| formula | symmetry | method | result | measured |
|---|---|---|---|---|
| HgZn5Se6 | P3m1, No. 156 | DFT-PBEsol | shear modulus (Hill average) 24.92 GPa; Young's modulus (Hill average) 65.89 GPa; elastic constant C11 94.85 GPa; elastic constant C12 46.81 GPa; elastic constant C13 39.23 GPa | - |
| TiW2NbC4 | Pmm2, No. 25 | MACE-MPA-0 (machine-learned potential) | shear modulus (Hill average) 158.3 GPa; Young's modulus (Hill average) 411.2 GPa; Poisson's ratio (Hill average) 0.299; longitudinal speed of sound in a polycrystal 7.097 km/s; transverse speed of sound in a polycrystal 3.802 km/s; elastic Debye temperature 576.4 K | - |
| PInO3 | Cmc21 | DFT-PBEsol | shear modulus (Hill average) 43.36 GPa; Young's modulus (Hill average) 108.6 GPa; highest zone-centre vibration of the computed cell 1039 cm⁻¹; Poisson's ratio (Hill average) 0.252; longitudinal speed of sound in a polycrystal 5.226 km/s; transverse speed of sound in a polycrystal 3.010 km/s | - |
| Sr2CaSbBr3 | P4/mmm, No. 123 | PET-OMAD-S (machine-learned potential) | shear modulus (Hill average) 17.35 GPa; Young's modulus (Hill average) 43.51 GPa; elastic constant C11 68.03 GPa; elastic constant C12 7.47 GPa; elastic constant C13 8.89 GPa; elastic constant C33 79.45 GPa | - |
| NbMoCuAl5 | Pmm2 | MACE-MPA-0 (machine-learned potential) | shear modulus (Hill average) 83.95 GPa; Young's modulus (Hill average) 213.4 GPa; Poisson's ratio (Hill average) 0.271; longitudinal speed of sound in a polycrystal 7.044 km/s; transverse speed of sound in a polycrystal 3.947 km/s; elastic Debye temperature 531.3 K | - |
| CsKAgSb | P21/m, No. 11 | DFT-PBEsol | shear modulus (Hill average) 8.55 GPa; Young's modulus (Hill average) 22.12 GPa; Poisson's ratio (Hill average) 0.293; longitudinal speed of sound in a polycrystal 2.525 km/s; transverse speed of sound in a polycrystal 1.367 km/s | - |
| NaLa2NbO6 | R3 | MACE-MPA-0 (machine-learned potential) | shear modulus (Hill average) 38.73 GPa; Young's modulus (Hill average) 95.36 GPa; elastic constant C11 149.1 GPa; elastic constant C12 65.93 GPa; elastic constant C13 20.57 GPa; elastic constant C33 72.89 GPa | - |
| Zr2RhP | Amm2, No. 38 | PET-OMat-S (machine-learned potential) | shear modulus (Hill average) 54.19 GPa; Young's modulus (Hill average) 145.3 GPa; Poisson's ratio (Hill average) 0.341; longitudinal speed of sound in a polycrystal 5.529 km/s; transverse speed of sound in a polycrystal 2.715 km/s; elastic Debye temperature 347.2 K | - |
| K4Ca2Cd2Bi3Sb | Fmm2 | HISS | shear modulus (Hill average) 12.68 GPa; Young's modulus (Hill average) 31.65 GPa; highest zone-centre vibration of the computed cell 204.2 cm⁻¹; energy of mixing from K2CaCdSb2 and K2CaCdBi2 in the P-4m2 structure 0.867 meV/atom; Poisson's ratio (Hill average) 0.248; longitudinal speed of sound in a polycrystal 2.864 km/s | - |
| ZrInSb2 | Amm2 | PET-OMat-S (machine-learned potential) | shear modulus (Hill average) 24.99 GPa; Young's modulus (Hill average) 66.85 GPa; Poisson's ratio (Hill average) 0.337; longitudinal speed of sound in a polycrystal 3.721 km/s; transverse speed of sound in a polycrystal 1.844 km/s; elastic Debye temperature 209.7 K | - |
| ZnIn2Se4 | P-42m, No. 111 | PET-OMat-S (machine-learned potential) | shear modulus (Hill average) 18.21 GPa; Young's modulus (Hill average) 46.35 GPa; elastic constant C11 48.78 GPa; elastic constant C12 26.40 GPa; elastic constant C13 27.15 GPa; elastic constant C33 46.93 GPa | - |
| MgZnK2F6 | Fm-3m, No. 225 | PET-MAD-S 1.6 (machine-learned potential) | shear modulus (Hill average) 45.47 GPa; Young's modulus (Hill average) 115.1 GPa; elastic constant C11 148.3 GPa; elastic constant C12 48.79 GPa; elastic constant C44 42.83 GPa; Poisson's ratio (Hill average) 0.266 | - |
| MgAl2GeN4 | Pm | SevenNet-0 (machine-learned potential) | shear modulus (Hill average) 89.75 GPa; Young's modulus (Hill average) 229.9 GPa; Poisson's ratio (Hill average) 0.281; longitudinal speed of sound in a polycrystal 8.830 km/s; transverse speed of sound in a polycrystal 4.874 km/s; elastic Debye temperature 719.1 K | - |
| LiAuP2 | Cm | MACE-MPA-0 (machine-learned potential) | shear modulus (Hill average) 10.58 GPa; Young's modulus (Hill average) 29.13 GPa; Poisson's ratio (Hill average) 0.377; longitudinal speed of sound in a polycrystal 3.105 km/s; transverse speed of sound in a polycrystal 1.381 km/s; elastic Debye temperature 171.2 K | - |
| ZrRhPdCu | Pmmm, No. 47 | PET-OMat-S (machine-learned potential) | shear modulus (Hill average) 76.43 GPa; Young's modulus (Hill average) 199.3 GPa; Poisson's ratio (Hill average) 0.304; longitudinal speed of sound in a polycrystal 5.252 km/s; transverse speed of sound in a polycrystal 2.787 km/s; elastic Debye temperature 373.0 K | - |
| MgO2 | Pa-3, No. 205 | DFT-PBEsol | shear modulus (Hill average) 87.30 GPa; Young's modulus (Hill average) 216.5 GPa; elastic constant C11 259.2 GPa; elastic constant C12 78.57 GPa; elastic constant C44 85.33 GPa; Poisson's ratio (Hill average) 0.240 | - |
| In3GaAl2P6 | Pmm2 | PET-OMAD-S (machine-learned potential) | shear modulus (Hill average) 34.02 GPa; Young's modulus (Hill average) 88.26 GPa; Poisson's ratio (Hill average) 0.297; Vickers hardness (empirical estimate) 5.136 GPa; longitudinal speed of sound in a polycrystal 5.443 km/s; transverse speed of sound in a polycrystal 2.923 km/s | - |
| Ba2Ag | I4/mcm, No. 140 | PET-OMat-S (machine-learned potential) | shear modulus (Hill average) 7.14 GPa; Young's modulus (Hill average) 18.08 GPa; elastic constant C11 25.91 GPa; elastic constant C12 9.48 GPa; elastic constant C13 5.37 GPa; elastic constant C33 24.25 GPa | - |
| Sn3Pb3Si2 | P3m1, No. 156 | MACE-MPA-0 (machine-learned potential) | shear modulus (Hill average) 8.32 GPa; Young's modulus (Hill average) 22.96 GPa; elastic constant C11 42.82 GPa; elastic constant C12 24.98 GPa; elastic constant C13 23.88 GPa; elastic constant C33 59.90 GPa | - |
| Na2AsInTe4 | P2/m, No. 10 | DFT-PBEsol | shear modulus (Hill average) 17.77 GPa; Young's modulus (Hill average) 45.32 GPa; Poisson's ratio (Hill average) 0.275; longitudinal speed of sound in a polycrystal 3.260 km/s; transverse speed of sound in a polycrystal 1.815 km/s; elastic Debye temperature 196.5 K | - |
| Cd5S3Te2 | R3m, No. 160 | DFT-PBEsol | shear modulus (Hill average) 15.30 GPa; Young's modulus (Hill average) 41.69 GPa; elastic constant C11 74.93 GPa; elastic constant C12 39.43 GPa; elastic constant C13 35.52 GPa; elastic constant C33 83.08 GPa | - |
| PN2F5 | P1 | rVV10 | shear modulus (Hill average) 2.49 GPa; Young's modulus (Hill average) 6.66 GPa; Poisson's ratio (Hill average) 0.336 | - |
| InGa5AlAs7 | R3m, No. 160 | DFT-PBEsol | shear modulus (Hill average) 38.95 GPa; Young's modulus (Hill average) 97.83 GPa; elastic constant C11 125.2 GPa; elastic constant C12 40.40 GPa; elastic constant C13 33.55 GPa; elastic constant C33 136.2 GPa | - |
| Eu2Mg2SiGe | Pmc21, No. 26 | MACE-MPA-0 (machine-learned potential) | shear modulus (Hill average) 32.22 GPa; Young's modulus (Hill average) 78.09 GPa; Poisson's ratio (Hill average) 0.212; longitudinal speed of sound in a polycrystal 4.143 km/s; transverse speed of sound in a polycrystal 2.505 km/s; elastic Debye temperature 284.1 K | - |
| LiFeF6 | R-3, No. 148 | DFT (LDA) | shear modulus (Hill average) 25.60 GPa; Young's modulus (Hill average) 64.03 GPa; elastic constant C11 71.71 GPa; elastic constant C12 19.40 GPa; elastic constant C13 30.57 GPa; elastic constant C33 85.07 GPa | - |
| TaW4 | I4/mmm | EAM (force field) | shear modulus (Hill average) 135.3 GPa; Young's modulus (Hill average) 349.7 GPa; elastic constant C11 446.6 GPa; elastic constant C12 197.9 GPa; elastic constant C13 199.4 GPa; elastic constant C33 444.8 GPa | Ta0.2W0.8 (alloy, Im-3m): Young's modulus 321 GPa (polycrystal, powder metallurgy, read from smoothed curve) |
| LuTaN2O | Pmc21, No. 26 | MACE-MPA-0 (machine-learned potential) | shear modulus (Hill average) 74.91 GPa; Young's modulus (Hill average) 193.9 GPa; Poisson's ratio (Hill average) 0.294; longitudinal speed of sound in a polycrystal 4.983 km/s; transverse speed of sound in a polycrystal 2.690 km/s; elastic Debye temperature 381.9 K | - |
| In2Ga2As3Sb | Cmm2, No. 35 | PET-OMat-S (machine-learned potential) | shear modulus (Hill average) 27.42 GPa; Young's modulus (Hill average) 69.32 GPa; highest zone-centre vibration of the computed cell 219.2 cm⁻¹; Poisson's ratio (Hill average) 0.264; Vickers hardness (empirical estimate) 4.140 GPa; longitudinal speed of sound in a polycrystal 4.034 km/s | - |
| Hf2NiSn3 | R-3m, No. 166 | DFT-PBEsol | shear modulus (Hill average) 47.54 GPa; Young's modulus (Hill average) 125.3 GPa; elastic constant C11 160.5 GPa; elastic constant C12 84.73 GPa; elastic constant C13 72.46 GPa; elastic constant C33 266.5 GPa | - |
| Ag2CdSnSe2Te2 | Fmm2 | PET-OMAD-S (machine-learned potential) | shear modulus (Hill average) 12.62 GPa; Young's modulus (Hill average) 34.66 GPa; Poisson's ratio (Hill average) 0.373; longitudinal speed of sound in a polycrystal 3.235 km/s; transverse speed of sound in a polycrystal 1.455 km/s; elastic Debye temperature 157.4 K | - |
| ScTi2PtN | I4/mcm, No. 140 | DFT-PBEsol | shear modulus (Hill average) 96.29 GPa; Young's modulus (Hill average) 247.2 GPa; elastic constant C11 326.1 GPa; elastic constant C12 117.0 GPa; elastic constant C13 130.1 GPa; elastic constant C33 306.6 GPa | - |
| HgZn3S3Se | R3m, No. 160 | PET-OMAD-S (machine-learned potential) | shear modulus (Hill average) 25.98 GPa; Young's modulus (Hill average) 69.02 GPa; elastic constant C11 105.0 GPa; elastic constant C12 47.14 GPa; elastic constant C13 43.78 GPa; elastic constant C33 125.4 GPa | - |